| Formula | Space group | System | Method | Remark | Result |
|---|---|---|---|---|---|
| titanium monosilicide (TiSi) | Pnma | diffusion of interstitial N, direction of maximum diffusivity [010], in N2 at 1 bar, extrapolated from infinite dilution, compound phases not considered | RPBE + harmonic transition-state theory on rescaled r2SCAN geometries and vibrations | not checked against measurements | log₁₀[Φ/(atoms m⁻¹ s⁻¹)] at 100 °C -7.1; log₁₀[Φ/(atoms m⁻¹ s⁻¹)] at 400 °C 4.0; log₁₀[Φ/(atoms m⁻¹ s⁻¹)] at 800 °C 9.3 |
| Ta | Im-3m | O migration by the interstitial mechanism, under 1 bar each of H2O and H2, as if the solution stayed dilute and no compound formed | RPBE + harmonic transition-state theory on rescaled r2SCAN geometries and vibrations | the same calculation in r2SCAN missed its lab check on diffusivities; beyond the dilute limit, so only a formal value | log₁₀[Φ/(atoms m⁻¹ s⁻¹)] at 100 °C 23.1; log₁₀[Φ/(atoms m⁻¹ s⁻¹)] at 400 °C 21.9; log₁₀[Φ/(atoms m⁻¹ s⁻¹)] at 800 °C 21.5 |
| nickel monoaluminide (NiAl) | Pm-3m | diffusion of interstitial H, over-barrier hopping only, P_H2 = 1 bar, extrapolated from the dilute limit, compound precipitation ignored | RPBE + harmonic transition-state theory on rescaled r2SCAN geometries and vibrations | not checked against measurements | log₁₀[Φ/(atoms m⁻¹ s⁻¹)] at 100 °C 1.2; log₁₀[Φ/(atoms m⁻¹ s⁻¹)] at 400 °C 9.4; log₁₀[Φ/(atoms m⁻¹ s⁻¹)] at 800 °C 13.2 |
| TiAlN2 | I4_1/amd | diffusion of interstitial H, in the (001) plane, along the overall fastest direction, excluding tunneling, 1 bar H2 atmosphere, hypothetical dilute solution without compound formation | r2SCAN + harmonic transition-state theory | not checked against measurements | log₁₀[Φ/(atoms m⁻¹ s⁻¹)] at 100 °C -20.7; log₁₀[Φ/(atoms m⁻¹ s⁻¹)] at 400 °C -3.0; log₁₀[Φ/(atoms m⁻¹ s⁻¹)] at 800 °C 5.2 |
| copper dialuminide (CuAl2) | I4/mcm | diffusion of interstitial B, parallel to [001], where diffusion is fastest, B2H6 and H2 partial pressures of 1 bar each, dilute-solution approximation, ignoring compound formation | RPBE + harmonic transition-state theory on rescaled r2SCAN geometries and vibrations | not checked against measurements; beyond the dilute limit, so only a formal value | log₁₀[Φ/(atoms m⁻¹ s⁻¹)] at 400 °C 18.4; log₁₀[Φ/(atoms m⁻¹ s⁻¹)] at 800 °C 21.9 |
| titanium disilicide (TiSi2) | Fddd | diffusion of interstitial S, resting state: S_Si + kicked-out Si, ∥ [001] (fastest direction), cell setting a ≤ b ≤ c, H2S/H2 atmosphere at 1 bar per gas, hypothetical dilute solution without compound formation | r2SCAN + harmonic transition-state theory | not checked against measurements | log₁₀[Φ/(atoms m⁻¹ s⁻¹)] at 100 °C -29.8; log₁₀[Φ/(atoms m⁻¹ s⁻¹)] at 400 °C -7.6; log₁₀[Φ/(atoms m⁻¹ s⁻¹)] at 800 °C 2.9 |
| scandium trialuminide (Al3Sc) | Pm-3m | diffusion of interstitial F, p(HF) = p(H2) = 1 bar, assuming a dilute solution and no compound formation | r2SCAN+rVV10 + harmonic transition-state theory on rescaled r2SCAN geometries and vibrations | not checked against measurements | log₁₀[Φ/(atoms m⁻¹ s⁻¹)] at 100 °C 2.0; log₁₀[Φ/(atoms m⁻¹ s⁻¹)] at 400 °C 9.3; log₁₀[Φ/(atoms m⁻¹ s⁻¹)] at 800 °C 12.7 |
| elemental silver (Ag) | Fm-3m | diffusion of interstitial F, p(HF) = p(H2) = 1 bar, assuming a dilute solution and no compound formation | r2SCAN + harmonic transition-state theory | not checked against measurements | log₁₀[Φ/(atoms m⁻¹ s⁻¹)] at 100 °C -6.7; log₁₀[Φ/(atoms m⁻¹ s⁻¹)] at 400 °C 4.3; log₁₀[Φ/(atoms m⁻¹ s⁻¹)] at 800 °C 9.5 |
| niobium trialuminide (NbAl3) | I4/mmm | diffusion of interstitial O, fastest diffusion direction, in the (001) plane, p(H2O) = p(H2) = 1 bar, assuming a dilute solution and no compound formation | r2SCAN+rVV10 + harmonic transition-state theory on rescaled r2SCAN geometries and vibrations | not checked against measurements | log₁₀[Φ/(atoms m⁻¹ s⁻¹)] at 100 °C 4.1; log₁₀[Φ/(atoms m⁻¹ s⁻¹)] at 400 °C 11.3; log₁₀[Φ/(atoms m⁻¹ s⁻¹)] at 800 °C 14.8 |
| Rh | Fm-3m, no. 225 | iodine diffusing interstitially, on the way I takes a site of Rh and pushes that atom out, under 1 bar of I2, as if the solution stayed dilute and no compound formed | PBEsol + harmonic transition-state theory on rescaled r2SCAN geometries and vibrations | not checked against measurements; the small cell strains the interstitial, raising its energy; the small cell strains the saddle, raising its energy; one saddle of the network is mostly a move of host atoms, with an assumed prefactor; the barrier differs much at the rougher settings that chose the path | log₁₀[Φ/(atoms m⁻¹ s⁻¹)] at 100 °C -109.3; log₁₀[Φ/(atoms m⁻¹ s⁻¹)] at 400 °C -52.6; log₁₀[Φ/(atoms m⁻¹ s⁻¹)] at 800 °C -26.2 |
| TiC | Fm-3m | B migration by the interstitial mechanism, under 1 bar each of B2H6 and H2, as if the solution stayed dilute and no compound formed | PBEsol + harmonic transition-state theory on rescaled r2SCAN geometries and vibrations | not checked against measurements | log₁₀[Φ/(atoms m⁻¹ s⁻¹)] at 100 °C -15.1; log₁₀[Φ/(atoms m⁻¹ s⁻¹)] at 400 °C 3.9; log₁₀[Φ/(atoms m⁻¹ s⁻¹)] at 800 °C 12.8 |
| Ni3Al | Pm-3m | H migration by the interstitial mechanism, no tunneling, under 1 bar of H2, as if the solution stayed dilute and no compound formed | RPBE + harmonic transition-state theory on rescaled r2SCAN geometries and vibrations | not checked against measurements; run without spin, though r2SCAN would give the crystal moments | log₁₀[Φ/(atoms m⁻¹ s⁻¹)] at 800 °C 16.0 |
| nickel (Ni) | Fm-3m | diffusion of interstitial N, FM order, NH3/H2 atmosphere with 1 bar of each gas, extrapolated from the dilute limit with compound formation suppressed | PBEsol + harmonic transition-state theory on rescaled RPBE geometries and vibrations | the same calculation in RPBE missed its lab check on diffusivities | log₁₀[Φ/(atoms m⁻¹ s⁻¹)] at 100 °C -13.5; log₁₀[Φ/(atoms m⁻¹ s⁻¹)] at 400 °C 3.2; log₁₀[Φ/(atoms m⁻¹ s⁻¹)] at 800 °C 11.1 |
| cobalt (Co) | Fm-3m | diffusion of interstitial F, ferromagnetic phase, in F2 at P = 1 bar, infinite-dilution behavior and no compound precipitation assumed | PBEsol + harmonic transition-state theory on rescaled RPBE geometries and vibrations | not checked against measurements | log₁₀[Φ/(atoms m⁻¹ s⁻¹)] at 100 °C -10.9; log₁₀[Φ/(atoms m⁻¹ s⁻¹)] at 400 °C 2.1; log₁₀[Φ/(atoms m⁻¹ s⁻¹)] at 800 °C 8.2 |
| purple gold (AuAl2) | Fm-3m | diffusion of interstitial O, O2 pressure of 1 bar, dilute limit assumed, compound phases excluded | RPBE + harmonic transition-state theory on rescaled r2SCAN geometries and vibrations | not checked against measurements; beyond the dilute limit, so only a formal value | log₁₀[Φ/(atoms m⁻¹ s⁻¹)] at 100 °C 34.0; log₁₀[Φ/(atoms m⁻¹ s⁻¹)] at 400 °C 26.8; log₁₀[Φ/(atoms m⁻¹ s⁻¹)] at 800 °C 23.6 |
| iridium dioxide (IrO2) | P4_2/mnm | diffusion of interstitial H, fastest diffusion direction [001], 1 bar H2, dilute limit assumed, tunneling and compound formation neglected | r2SCAN + harmonic transition-state theory | not checked against measurements | log₁₀[Φ/(atoms m⁻¹ s⁻¹)] at 100 °C 6.3; log₁₀[Φ/(atoms m⁻¹ s⁻¹)] at 400 °C 12.2; log₁₀[Φ/(atoms m⁻¹ s⁻¹)] at 800 °C 14.9 |
| molybdenum (Mo) | Im-3m | diffusion of interstitial Ar, p(Ar) = 1 bar, dilute-solution approximation, compound formation neglected | r2SCAN + harmonic transition-state theory | not checked against measurements | log₁₀[Φ/(atoms m⁻¹ s⁻¹)] at 100 °C -161.9; log₁₀[Φ/(atoms m⁻¹ s⁻¹)] at 400 °C -83.0; log₁₀[Φ/(atoms m⁻¹ s⁻¹)] at 800 °C -46.4 |
| ruthenium aluminide (RuAl) | Pm-3m | diffusion of interstitial B, p(B2H6) = p(H2) = 1 bar, assuming a dilute solution and no compound formation | r2SCAN + harmonic transition-state theory | not checked against measurements; beyond the dilute limit, so only a formal value | log₁₀[Φ/(atoms m⁻¹ s⁻¹)] at 400 °C 12.1; log₁₀[Φ/(atoms m⁻¹ s⁻¹)] at 800 °C 18.3 |
| OsAl | Pm-3m | diffusion of interstitial B, p(B2H6) = p(H2) = 1 bar, assuming a dilute solution and no compound formation | PBEsol + harmonic transition-state theory on rescaled r2SCAN geometries and vibrations | not checked against measurements; beyond the dilute limit, so only a formal value | log₁₀[Φ/(atoms m⁻¹ s⁻¹)] at 400 °C 8.3; log₁₀[Φ/(atoms m⁻¹ s⁻¹)] at 800 °C 15.9 |
| trimolybdenum silicide (Mo3Si) | Pm-3n | diffusion of interstitial O, p(H2O) = p(H2) = 1 bar, assuming a dilute solution and no compound formation | PBEsol + harmonic transition-state theory on rescaled r2SCAN geometries and vibrations | not checked against measurements | log₁₀[Φ/(atoms m⁻¹ s⁻¹)] at 100 °C -30.6; log₁₀[Φ/(atoms m⁻¹ s⁻¹)] at 400 °C -7.8; log₁₀[Φ/(atoms m⁻¹ s⁻¹)] at 800 °C 2.9 |
| tantalum mononitride (TaN) | P-62m | diffusion of interstitial F, kick-out path with F replacing lattice N, fastest axis [001], F2 pressure of 1 bar, dilute limit, compound formation neglected | RPBE + harmonic transition-state theory on rescaled r2SCAN geometries and vibrations | not checked against measurements; a lower path may have been missed | log₁₀[Φ/(atoms m⁻¹ s⁻¹)] at 400 °C -10.0; log₁₀[Φ/(atoms m⁻¹ s⁻¹)] at 800 °C 0.5 |
| iridium (Ir) | Fm-3m | diffusion of interstitial Br, p(HBr) = p(H2) = 1 bar, assuming a dilute solution and no compound formation | r2SCAN + harmonic transition-state theory | not checked against measurements; the small cell strains the interstitial, raising its energy; the small cell strains the saddle, raising its energy | log₁₀[Φ/(atoms m⁻¹ s⁻¹)] at 100 °C -157.6; log₁₀[Φ/(atoms m⁻¹ s⁻¹)] at 400 °C -79.7; log₁₀[Φ/(atoms m⁻¹ s⁻¹)] at 800 °C -43.5 |
| PtAl2 | Fm-3m | O migration by the interstitial mechanism, under 1 bar of O2, as if the solution stayed dilute and no compound formed | PBEsol + harmonic transition-state theory on rescaled r2SCAN geometries and vibrations | not checked against measurements; a lower, broken-up form of the interstitial isn't counted; beyond the dilute limit, so only a formal value | log₁₀[Φ/(atoms m⁻¹ s⁻¹)] at 100 °C 36.6; log₁₀[Φ/(atoms m⁻¹ s⁻¹)] at 400 °C 28.3; log₁₀[Φ/(atoms m⁻¹ s⁻¹)] at 800 °C 24.5 |
| cobalt monosilicide (CoSi) | P2_13 | diffusion of interstitial F, p(HF) = p(H2) = 1 bar, assuming a dilute solution and no compound formation | RPBE + harmonic transition-state theory on rescaled r2SCAN geometries and vibrations | not checked against measurements | log₁₀[Φ/(atoms m⁻¹ s⁻¹)] at 100 °C -64.7; log₁₀[Φ/(atoms m⁻¹ s⁻¹)] at 400 °C -27.8; log₁₀[Φ/(atoms m⁻¹ s⁻¹)] at 800 °C -10.6 |
| Cu | Fm-3m | C migration by the interstitial mechanism, under 1 bar each of CH4 and H2, as if the solution stayed dilute and no compound formed | RPBE + harmonic transition-state theory on rescaled r2SCAN geometries and vibrations | the same calculation in r2SCAN missed its lab check on diffusivities | log₁₀[Φ/(atoms m⁻¹ s⁻¹)] at 100 °C -34.4; log₁₀[Φ/(atoms m⁻¹ s⁻¹)] at 400 °C -6.3; log₁₀[Φ/(atoms m⁻¹ s⁻¹)] at 800 °C 6.9 |
| NiSi | Pnma | He migration by the interstitial mechanism, on the way He takes a site of Si and pushes that atom out, in the fastest direction, along [010], under 1 bar of He, as if the solution stayed dilute and no compound formed | PBEsol + harmonic transition-state theory on rescaled r2SCAN geometries and vibrations | not checked against measurements | log₁₀[Φ/(atoms m⁻¹ s⁻¹)] at 100 °C -48.3; log₁₀[Φ/(atoms m⁻¹ s⁻¹)] at 400 °C -19.6; log₁₀[Φ/(atoms m⁻¹ s⁻¹)] at 800 °C -6.2 |
| titanium (Ti) | P6_3/mmc | diffusion of interstitial H, near-isotropic, value for the fastest direction, excluding tunneling, 1 bar H2 atmosphere, hypothetical dilute solution without compound formation | r2SCAN+rVV10 + harmonic transition-state theory on rescaled r2SCAN geometries and vibrations | the same calculation in r2SCAN missed its lab check on activation energies; beyond the dilute limit, so only a formal value | log₁₀[Φ/(atoms m⁻¹ s⁻¹)] at 100 °C 18.8; log₁₀[Φ/(atoms m⁻¹ s⁻¹)] at 400 °C 19.1; log₁₀[Φ/(atoms m⁻¹ s⁻¹)] at 800 °C 19.2 |
| RuTi | Pm-3m | diffusion of interstitial H, over-barrier hopping only, P_H2 = 1 bar, extrapolated from the dilute limit, compound precipitation ignored | r2SCAN+rVV10 + harmonic transition-state theory on rescaled r2SCAN geometries and vibrations | not checked against measurements | log₁₀[Φ/(atoms m⁻¹ s⁻¹)] at 100 °C 7.4; log₁₀[Φ/(atoms m⁻¹ s⁻¹)] at 400 °C 12.8; log₁₀[Φ/(atoms m⁻¹ s⁻¹)] at 800 °C 15.3 |
| ruthenium monosilicide (RuSi) | Pm-3m | diffusion of interstitial H, over-barrier hopping only, P_H2 = 1 bar, extrapolated from the dilute limit, compound precipitation ignored | PBEsol + harmonic transition-state theory on rescaled r2SCAN geometries and vibrations | not checked against measurements; rough, as the barrier is comparable to kT | log₁₀[Φ/(atoms m⁻¹ s⁻¹)] at 100 °C -4.8; log₁₀[Φ/(atoms m⁻¹ s⁻¹)] at 400 °C 6.0; log₁₀[Φ/(atoms m⁻¹ s⁻¹)] at 800 °C 11.0 |
| titanium mononitride (TiN) | Fm-3m | diffusion of interstitial S, at rest S takes a site of N and pushes that atom out, under 1 bar each of H2S and H2, as if the solution stayed dilute and no compound formed | r2SCAN+rVV10 + harmonic transition-state theory on rescaled r2SCAN geometries and vibrations | not checked against measurements; the small cell strains the interstitial, raising its energy; the small cell strains the saddle, raising its energy | log₁₀[Φ/(atoms m⁻¹ s⁻¹)] at 100 °C -120.7; log₁₀[Φ/(atoms m⁻¹ s⁻¹)] at 400 °C -58.0; log₁₀[Φ/(atoms m⁻¹ s⁻¹)] at 800 °C -28.7 |
| cobalt aluminide (CoAl) | Pm-3m | diffusion of interstitial Cl, Cl2 pressure of 1 bar, dilute limit assumed, compound phases excluded | r2SCAN + harmonic transition-state theory | not checked against measurements; run without spin, though r2SCAN would give the crystal moments; the small cell strains the interstitial, raising its energy; the small cell strains the saddle, raising its energy | log₁₀[Φ/(atoms m⁻¹ s⁻¹)] at 100 °C -91.1; log₁₀[Φ/(atoms m⁻¹ s⁻¹)] at 400 °C -42.6; log₁₀[Φ/(atoms m⁻¹ s⁻¹)] at 800 °C -20.1 |
| IrAl | Pm-3m | diffusion of interstitial F, F2 pressure of 1 bar, dilute limit assumed, compound phases excluded | r2SCAN+rVV10 + harmonic transition-state theory on rescaled r2SCAN geometries and vibrations | not checked against measurements; the real crystal is probably full of vacancies, unlike this ideal one | log₁₀[Φ/(atoms m⁻¹ s⁻¹)] at 100 °C -14.6; log₁₀[Φ/(atoms m⁻¹ s⁻¹)] at 400 °C 0.0; log₁₀[Φ/(atoms m⁻¹ s⁻¹)] at 800 °C 6.8 |